DFT results

When the (110) surface of Y2PdGa in P4/mmm (7.4 Å film) is calculated with HSE06 (remark: doubtful), the D(E) averaged from about 0.2 eV below to about 0.2 eV above EF is 0.709 states/eV per atom.
When CaAuZn3 in No. 63 is calculated with LDA, the D(E) averaged from about 0.2 eV below to about 0.2 eV above EF is 0.424 states/eV per atom.
When B20 CrGe in No. 198 is calculated with LDA, the D(E) averaged from about 0.2 eV below to about 0.2 eV above EF is 1.156 states/eV per atom, the spin polarization near the Fermi level is 11.05 % and the largest on-site spin moment is 0.312 μ_B.
We ran HSE06 on the (010) surface plane of La2CoAg in No. 11 (slab thickness = 8.9 Å) and found that its D(E) averaged from about 0.2 eV below to about 0.2 eV above EF is 0.594 states/eV per atom.
We ran HSE06 on a slab cut parallel to the (110) plane of Zr2PdAl (approximately 11 Å thick, with Si on the outermost Al sites) and found that its D(E) averaged from about 0.2 eV below to about 0.2 eV above EF is 0.553 states/eV per atom.
We ran r2SCAN+SOC on the (101) surface plane of Sc5RhPd4 in No. 123 (slab thickness = 12.8 Å) (remark: doubtful: the k-mesh, or the interpolation on it, may be too coarse) and found that its D(E) averaged from about 0.2 eV below to about 0.2 eV above EF is 0.538 states/eV per atom.
When VNi3 in P63/mmc is calculated with LDA, the D(E) averaged from about 0.2 eV below to about 0.2 eV above EF is 0.887 states/eV per atom.
When the (110) surface plane of MgNbZn2 in No. 123 (slab thickness = 6.2 Å) is calculated with mBEEF (remark: doubtful), the D(E) averaged from about 0.2 eV below to about 0.2 eV above EF is 0.648 states/eV per atom.
When the (110) surface plane of Sc2PtSn in No. 123 (slab thickness = 9.3 Å) is calculated with r2SCAN, the D(E) averaged from about 0.2 eV below to about 0.2 eV above EF is 0.360 states/eV per atom.
When a slab cut parallel to the (110) plane of MnAu8Cu2 (roughly 8 angstroms thick, using the ordered phase's crystallographic axes, outermost gold atoms replaced by mercury) is calculated with PBEsol, the D(E) averaged from about 0.2 eV below to about 0.2 eV above EF is 0.397 states/eV per atom and the largest on-site spin moment is 4.108 μ_B.
When the (101) surface plane of C11b Ti2Pd (slab thickness = 5.9 Å) is calculated with PBEsol, the D(E) averaged from about 0.2 eV below to about 0.2 eV above EF is 1.341 states/eV per atom.
When a slab cut parallel to the (010) plane of Ta3Mo2Rh (film thickness ~13 Å, {110}-oriented with respect to the parent cubic axes, Cr in place of the outermost Mo) is calculated with HSE06, the D(E) averaged from about 0.2 eV below to about 0.2 eV above EF is 0.510 states/eV per atom, the spin polarization near the Fermi level is -33.55 % and the largest on-site spin moment is 2.986 μ_B.
We ran MGGAC on TiTe in No. 62 and found that its D(E) averaged from about 0.2 eV below to about 0.2 eV above EF is 0.651 states/eV per atom.
We ran r2SCAN on the (100) surface plane of Ga2Al3O8 in No. 12 (slab thickness = 13.5 Å) and found that its D(E) averaged from about 0.2 eV below to about 0.2 eV above EF is 0.559 states/eV per atom.
We ran vdW-DF-C09 on a slab cut parallel to the (100) plane of Au4Ag5In (roughly 7 angstroms thick, using the ordered phase's crystallographic axes, outermost silver atoms replaced by lithium) (remark: doubtful) and found that its D(E) averaged from about 0.2 eV below to about 0.2 eV above EF is 0.236 states/eV per atom.
When MoPt4 in No. 139 is calculated with r2SCAN+SOC, the D(E) averaged from about 0.2 eV below to about 0.2 eV above EF is 0.895 states/eV per atom.